SnPdNb in P6_3/mmc, #194 by DFT-r2SCAN => unscreened plasma energy of free electrons 2.99 eV, least unscreened plasma energy over polarisations 2.81 eV, lowest plasmon 16.06 eV, sunlight absorbed by an opaque piece 47 %, daylight through a 10 nm film 29 %, width of hyperbolic range 0.00 eV
Zn2AuMg3Y3 in P-62m, #189 by DFT-r2SCAN => unscreened plasma energy of free electrons 3.56 eV, least unscreened plasma energy over polarisations 2.71 eV, lowest plasmon 3.73 eV, width of clear window above plasmon 0.00 eV, plasmonic quality −ε1/ε2 at 633 nm 0.52, sunlight absorbed by an opaque piece 36 %
RhFe7 in Im-3m, #229 by DFT-r2SCAN => unscreened plasma energy of free electrons 5.27 eV, lowest plasmon 8.97 eV, sunlight absorbed by an opaque piece 38 %, daylight through a 10 nm film 21 %, mean interband ε2 from 800 to 2500 nm 35
Al2Ta in Pnma, #62 by DFT-r2SCAN => unscreened plasma energy of free electrons 4.05 eV, least unscreened plasma energy over polarisations 3.48 eV, lowest plasmon 18.51 eV, sunlight absorbed by an opaque piece 45 %, daylight through a 10 nm film 21 %, width of hyperbolic range 0.00 eV
Ti2Au6Al in P42/mnm by DFT-r2SCAN => unscreened plasma energy of free electrons 3.11 eV, least unscreened plasma energy over polarisations 2.85 eV, lowest plasmon 10.98 eV, sunlight absorbed by an opaque piece 46 %, daylight through a 10 nm film 31 %, width of hyperbolic range 0.00 eV
TiThSi3 in P6_3/mmc, #194 by DFT-r2SCAN => unscreened plasma energy of free electrons 3.34 eV, least unscreened plasma energy over polarisations 2.98 eV, lowest plasmon 16.56 eV, sunlight absorbed by an opaque piece 46 %, daylight through a 10 nm film 18 %, width of hyperbolic range 0.00 eV
Zr2ZnB2 in Cmmm by DFT-r2SCAN => unscreened plasma energy of free electrons 3.70 eV, least unscreened plasma energy over polarisations 3.31 eV, lowest plasmon 18.58 eV, sunlight absorbed by an opaque piece 50 %, daylight through a 10 nm film 25 %, width of hyperbolic range 0.00 eV
Pd3MgCa2Sb4 in P-4m2, #115 by DFT-r2SCAN => unscreened plasma energy of free electrons 3.35 eV, least unscreened plasma energy over polarisations 1.94 eV, lowest plasmon 13.34 eV, sunlight absorbed by an opaque piece 50 %, daylight through a 10 nm film 41 %, width of hyperbolic range 0.00 eV
Ga3Pd2Y2 in C2/m, #12 by DFT-r2SCAN => unscreened plasma energy of free electrons 4.04 eV, least unscreened plasma energy over polarisations 3.35 eV, lowest plasmon 13.75 eV, plasmonic quality −ε1/ε2 at 633 nm 0.41, sunlight absorbed by an opaque piece 38 %, daylight through a 10 nm film 31 %
La6RhIr2Pd in R3 by DFT-r2SCAN => unscreened plasma energy of free electrons 2.28 eV, lowest plasmon 10.59 eV, sunlight absorbed by an opaque piece 48 %, daylight through a 10 nm film 31 %, width of hyperbolic range 0.00 eV, mean interband ε2 from 800 to 2500 nm 33
Mg5AgSe6 in C2/m, #12 by DFT-r2SCAN => unscreened plasma energy of free electrons 1.68 eV, least unscreened plasma energy over polarisations 1.11 eV, lowest plasmon 16.94 eV, sunlight absorbed by an opaque piece 78 %, daylight through a 10 nm film 90 %, width of hyperbolic range 0.13 eV
AuHo2 in Pnma, #62 by DFT-r2SCAN => unscreened plasma energy of free electrons 2.58 eV, least unscreened plasma energy over polarisations 2.32 eV, lowest plasmon 13.09 eV, plasmonic quality −ε1/ε2 at 633 nm 0.04, sunlight absorbed by an opaque piece 47 %, daylight through a 10 nm film 28 %